First-principles data

[r²SCAN + T-matrix and Boltzmann transport] zinc-blende InP (F-43m), vacancy on P's site, charge +3, no free-carrier scattering, 1e20 defects/cm³, 300 K, relaxation-time approximation (remark: this method missed its lab check on dopants that give free carriers; the defect's scattering is probably a little low; a lower structure may have been missed; this charge state may not be the stable one): phonon frequency (below which 50% of the heat is carried) = 0.79 THz, phonon mean free path (below which 50% of the heat is carried) = 480 nm
[HSE06 (partly with r²SCAN force constants) + T-matrix and Boltzmann transport] wurtzite ZnO, Hf(Zn) defect, charge +2, no free-carrier scattering, 1e20 defects/cm³, 300 K, relaxation-time approximation (remark: the same calculation in r2SCAN missed its lab check on dopants that give free carriers; the defect's scattering is probably a little low; the change in the bonds probably reaches beyond the atoms calculated): phonon frequency (below which 50% of the heat is carried) = 2.0 THz, phonon mean free path (below which 50% of the heat is carried) = 58 nm
[PBEsol (partly with r²SCAN force constants) + T-matrix and Boltzmann transport] c-In2O3, Fe(i) defect, charge +2, 4 unpaired electrons, no free-carrier scattering, 1e20 defects/cm³, 300 K, relaxation-time approximation (remark: the same calculation in r2SCAN missed its lab check on dopants that give free carriers; the defect's scattering is probably a little low; leaves out scattering by the defect's spin or reorientation; may not be converged in the phonon mesh; rough, as an atom is too loosely held to be harmonic): phonon frequency (below which 50% of the heat is carried) = 1.2 THz, phonon mean free path (below which 50% of the heat is carried) = 61 nm
[HSE06 (partly with r²SCAN force constants) + T-matrix and Boltzmann transport] C (Fd-3m), Sc on C's site, charge -1, no free-carrier scattering, 1e20 defects/cm³, 300 K, relaxation-time approximation (remark: the same calculation in r2SCAN missed its lab check on dopants that give free carriers; may not be converged in the phonon mesh; from a small supercell, whose images affect the defect strongly): phonon frequency (below which 50% of the heat is carried) = 9.5 THz, phonon mean free path (below which 50% of the heat is carried) = 210 nm
[r²SCAN + T-matrix and Boltzmann transport] 4H-SiC, Cd(Si) defect, 4H polytype, hexagonal (h) Si site, charge -2, no free-carrier scattering, 1e20 defects/cm³, 300 K, relaxation-time approximation (remark: this method missed its lab check on dopants that give free carriers; the defect's scattering is probably a little low): phonon frequency (below which 50% of the heat is carried) = 2.6 THz, phonon mean free path (below which 50% of the heat is carried) = 980 nm
[PBEsol (partly with r²SCAN force constants) + T-matrix and Boltzmann transport] diamond cubic Si (Fd-3m), Ti on Si's site, neutral, 1e20 defects/cm³, 300 K, relaxation-time approximation (remark: the same calculation in r2SCAN missed its lab check; from a small supercell, whose images affect the defect strongly): phonon frequency (below which 50% of the heat is carried) = 1.4 THz, phonon mean free path (below which 50% of the heat is carried) = 1000 nm
[HSE06 (partly with r²SCAN force constants) + T-matrix and Boltzmann transport] GaInZnO4 (R3m, no. 160), Ta(Zn) defect, ordered model, charge +3, no free-carrier scattering, 1e20 defects/cm³, 300 K, relaxation-time approximation (remark: the same calculation in r2SCAN missed its lab check on dopants that give free carriers; the defect's scattering is probably a little low; the real, disordered material conducts heat much less well): phonon frequency (below which 50% of the heat is carried) = 1.3 THz, phonon mean free path (below which 50% of the heat is carried) = 280 nm
[PBEsol (partly with r²SCAN force constants) + T-matrix and Boltzmann transport] wurtzite AlN (P63mc), Fe on Al's site, neutral, 5 unpaired electrons, 1e20 defects/cm³, 300 K, relaxation-time approximation (remark: the same calculation in r2SCAN missed its lab check; leaves out scattering by the defect's spin or reorientation): phonon frequency (below which 50% of the heat is carried) = 3.5 THz, phonon mean free path (below which 50% of the heat is carried) = 450 nm
[PBEsol (partly with r²SCAN force constants) + T-matrix and Boltzmann transport] rock-salt MgO, N(O) defect, charge +1, 2 unpaired electrons, no free-carrier scattering, 1e20 defects/cm³, 300 K, relaxation-time approximation (remark: the same calculation in r2SCAN missed its lab check on dopants that give free carriers; the defect's scattering is probably a little low; leaves out scattering by the defect's spin or reorientation; sensitive to a small gap between the defect's levels): phonon frequency (below which 50% of the heat is carried) = 6.7 THz, phonon mean free path (below which 50% of the heat is carried) = 19 nm
[PBEsol (partly with r²SCAN force constants) + T-matrix and Boltzmann transport] zinc-blende GeSi (F-43m), Mg on Si's site, ordered model, charge -2, no free-carrier scattering, 1e20 defects/cm³, 300 K, relaxation-time approximation (remark: the same calculation in r2SCAN missed its lab check on dopants that give free carriers; the change in the bonds probably reaches beyond the atoms calculated; the real, disordered material conducts heat much less well): phonon frequency (below which 50% of the heat is carried) = 1.2 THz, phonon mean free path (below which 50% of the heat is carried) = 810 nm
[HSE06 (partly with r²SCAN force constants) + T-matrix and Boltzmann transport] beta-Si3N4, H(N) defect, 2c (on the threefold axis) N site, neutral, H relaxed off the site, 1e20 defects/cm³, 300 K, relaxation-time approximation (remark: the same calculation in r2SCAN missed its lab check; this method makes the pure crystal's conductivity far too high; rough, as an atom is too loosely held to be harmonic): phonon frequency (below which 50% of the heat is carried) = 3.4 THz, phonon mean free path (below which 50% of the heat is carried) = 200 nm
[r²SCAN + T-matrix and Boltzmann transport] zinc-blende GaAs (F-43m), interstitial B, charge +1, no free-carrier scattering, 1e20 defects/cm³, 300 K, relaxation-time approximation (remark: this method missed its lab check on dopants that give free carriers; the defect's scattering is probably a little low): phonon frequency (below which 50% of the heat is carried) = 1.3 THz, phonon mean free path (below which 50% of the heat is carried) = 240 nm
[PBEsol (partly with r²SCAN force constants) + T-matrix and Boltzmann transport] wurtzite InN (P63mc), Zn on In's site, charge -1, no free-carrier scattering, 1e20 defects/cm³, 300 K, relaxation-time approximation (remark: the same calculation in r2SCAN missed its lab check on dopants that give free carriers; the defect's scattering is probably a little low; the host's gap nearly or wholly closes in this functional): phonon frequency (below which 50% of the heat is carried) = 2.0 THz, phonon mean free path (below which 50% of the heat is carried) = 240 nm
[r²SCAN + T-matrix and Boltzmann transport] cubic BP, Zr(B) defect, charge +1, Zr relaxed off the site, no free-carrier scattering, 1e20 defects/cm³, 300 K, relaxation-time approximation (remark: this method missed its lab check on dopants that give free carriers): phonon frequency (below which 50% of the heat is carried) = 2.8 THz, phonon mean free path (below which 50% of the heat is carried) = 400 nm
[HSE06 (partly with r²SCAN force constants) + T-matrix and Boltzmann transport] alpha-Al2O3, Gd(Al) defect, neutral, 1e20 defects/cm³, 300 K, relaxation-time approximation (remark: the same calculation in r2SCAN missed its lab check; may not be converged in the phonon mesh): phonon frequency (below which 50% of the heat is carried) = 5.3 THz, phonon mean free path (below which 50% of the heat is carried) = 28 nm
[r²SCAN + T-matrix and Boltzmann transport] wurtzite GaN (P63mc), Fe on Ga's site, charge +1, 4 unpaired electrons, no free-carrier scattering, 1e20 defects/cm³, 300 K, relaxation-time approximation (remark: this method missed its lab check on dopants that give free carriers; the defect's scattering is probably a little low; leaves out scattering by the defect's spin or reorientation; sensitive to a small gap between the defect's levels): phonon frequency (below which 50% of the heat is carried) = 2.5 THz, phonon mean free path (below which 50% of the heat is carried) = 420 nm
[PBEsol (partly with r²SCAN force constants) + T-matrix and Boltzmann transport] zinc-blende AlAs (F-43m), Ti on Al's site, charge +1, no free-carrier scattering, 1e20 defects/cm³, 300 K, relaxation-time approximation (remark: the same calculation in r2SCAN missed its lab check on dopants that give free carriers; the defect's scattering is probably a little low): phonon frequency (below which 50% of the heat is carried) = 1.6 THz, phonon mean free path (below which 50% of the heat is carried) = 270 nm